{"formula": "α-cristobalite SiO2(101) slab with single (Q3) silanols at a coverage of 4.9 nm⁻²", "case": "O atom (in C2HO3Ru; bonded to H and Ru; accepting an H bond from O) of the adsorbed product of the step O-Ru(C5H5)(CO)2* + H2O → O-Ru(OH)(CO)2* + CpH (earlier: RuCpEt(CO)2 binds at O-H and loses Et as C2H6), coverage 0.61 per nm²", "xc": "r2SCAN+rVV10", "remark": "the product may have lower forms", "bond distance R(O–H) [Å]": 0.96, "bond distance R(O–Ru) [Å]": 2.04, "accepted H-bond length (H···acceptor, O donor) [Å]": 1.50, "Δz above the uppermost heavy atom of the adsorbate-free surface [Å]": 1.4}
{"formula": "α-Al2O3 (0001) (hydroxylated, bridging OH: 15.3 nm⁻²)", "case": "surface O atom (bonded to H and 2 Al, and to Ti of the adsorbate; donating 2 H bonds to O; level with the adsorbate-free surface's top heavy atom; one of 3 alike) beside intact adsorbed TiCl4, coverage 0.73 per nm²", "xc": "r2SCAN+rVV10", "bond distance R(O–H) [Å]": 0.98, "smallest bond length d(O–Al) [Å]": 1.88, "longest O-Al bond distance [Å]": 1.99, "bond length between surface O and adsorbate Ti [Å]": 2.18, "minimum d(H···A) for hydrogen bonds donated to O [Å]": 2.07}